Calculated properties

Compound & Symmetry & Theory & Result \\
\hline
Pb$_2$InPuBr$_8$ (lead indium plutonium bromide) & No. 10 & r2SCAN+rVV10 & electron density of states mass 8.4 m_e; effective density of conduction states at 300 K 6.1e+20 per cm³; distance to the next conduction band of its spin 0.00 eV; distance to the conduction bottom of the other spin 1.31 eV; hole mass 1.2 m_e; hole density of states mass 1.0 m_e \\
BaCa$_2$Se$_3$ (barium calcium selenide) & No. 164 & r2SCAN+rVV10 & electron density of states mass 1.0 m_e; effective density of conduction states at 300 K 2.7e+19 per cm³; distance to the next conduction band 1.59 eV; hole mass 0.72 m_e; hole density of states mass 0.70 m_e; effective density of valence states at 300 K 1.5e+19 per cm³ \\
Br$_6$CuKSb & No. 5 & r2SCAN+rVV10 & electron density of states mass 4.4 m_e; effective density of conduction states at 300 K 2.3e+20 per cm³; distance to the next conduction band of its spin 2.49 eV; hole mass 2.4 m_e; hole density of states mass 2.6 m_e; effective density of valence states at 300 K 1e+20 per cm³ \\
AsAuSi & No. 160 & DFT-r2SCAN & electron density of states mass 0.63 m_e; effective density of conduction states at 300 K 1.2e+19 per cm³; distance to the next conduction band 1.64 eV; hole mass 0.25 m_e; hole density of states mass 2.4 m_e; effective density of valence states at 300 K 9.4e+19 per cm³ \\
SrTc$_2$O$_8$ (strontium technetium oxide) & No. 148 & DFT-r2SCAN & electron density of states mass 6.4 m_e; effective density of conduction states at 300 K 4.1e+20 per cm³; distance to the next conduction band 0.12 eV; hole mass 9.0 m_e; hole density of states mass 22 m_e; effective density of valence states at 300 K 2.6e+21 per cm³ \\
LaMoO$_8$P$_2$ & No. 164 & r2SCAN+U & electron density of states mass 15 m_e; effective density of conduction states at 300 K 1.5e+21 per cm³; distance to the next conduction band of its spin 0.00 eV; hole mass 4.1 m_e; hole density of states mass 9.8 m_e; effective density of valence states at 300 K 7.7e+20 per cm³ \\
Pb2SBr2 & Cmcm & r2SCAN+rVV10 & electron density of states mass 0.62 m_e; effective density of conduction states at 300 K 1.2e+19 per cm³; distance to the next conduction band 0.08 eV; hole mass 1.0 m_e; hole density of states mass 2.2 m_e; effective density of valence states at 300 K 8e+19 per cm³ \\
Cs$_3$PdH$_5$ (cesium palladium hydride) & No. 127 & DFT-r2SCAN & electron density of states mass 1.7 m_e; effective density of conduction states at 300 K 5.3e+19 per cm³; distance to the next conduction band 0.00 eV; hole mass 0.81 m_e; hole density of states mass 0.78 m_e; effective density of valence states at 300 K 1.7e+19 per cm³ \\
AgAlSe$_2$ (silver aluminum selenide) & No. 156 & DFT-r2SCAN & electron density of states mass 0.18 m_e; effective density of conduction states at 300 K 1.9e+18 per cm³; distance to the next conduction band 2.78 eV; hole mass 0.63 m_e; hole density of states mass 2.7 m_e; effective density of valence states at 300 K 1.1e+20 per cm³ \\
C$_{10}$H$_7$Br$_5$O$_2$ & No. 9 & r2SCAN+rVV10 & electron density of states mass 3.1 m_e; effective density of conduction states at 300 K 1.4e+20 per cm³; distance to the next conduction band 0.08 eV; hole mass 5.5 m_e; hole density of states mass 6.9 m_e; effective density of valence states at 300 K 4.6e+20 per cm³ \\
C$_{17}$H$_{17}$NO$_3$ & No. 11 & r2SCAN+rVV10 & electron density of states mass 9.2 m_e; effective density of conduction states at 300 K 7e+20 per cm³; distance to the next conduction band 0.00 eV; hole mass 3.3 m_e; hole density of states mass 3.9 m_e; effective density of valence states at 300 K 2e+20 per cm³ \\
HgMoO$_8$S$_2$ & No. 148 & r2SCAN+U & electron density of states mass 4.4 m_e; effective density of conduction states at 300 K 2.3e+20 per cm³; distance to the next conduction band of its spin 3.36 eV; hole mass 4.9 m_e; hole density of states mass 7.0 m_e; effective density of valence states at 300 K 4.7e+20 per cm³ \\
C31H16BF13N2 & P1 & r2SCAN+rVV10 & electron density of states mass 6.8 m_e; effective density of conduction states at 300 K 4.5e+20 per cm³; distance to the next conduction band 1.61 eV; hole mass 7.8 m_e; hole density of states mass 5.3 m_e; effective density of valence states at 300 K 3.1e+20 per cm³ \\
Ag2PdGaF6 & P-1 & DFT-r2SCAN & electron density of states mass 0.80 m_e; effective density of conduction states at 300 K 1.8e+19 per cm³; distance to the next conduction band of its spin 0.65 eV; hole mass 6.3 m_e; hole density of states mass 6.4 m_e; effective density of valence states at 300 K 4.1e+20 per cm³ \\
alpha-MnMoO$_4$ & No. 12 & r2SCAN+U & electron density of states mass 6.8 m_e; effective density of conduction states at 300 K 4.5e+20 per cm³; distance to the next conduction band of its spin 0.01 eV; hole mass 4.6 m_e; hole density of states mass 5.0 m_e; effective density of valence states at 300 K 2.8e+20 per cm³ \\
Fr$_2$NaAcCl$_6$ (francium sodium actinium chloride) & No. 225 & r2SCAN+rVV10 & electron density of states mass 0.37 m_e; effective density of conduction states at 300 K 5.7e+18 per cm³; distance to the next conduction band 0.54 eV; hole mass 3.0 m_e; hole density of states mass 11 m_e; effective density of valence states at 300 K 9.4e+20 per cm³ \\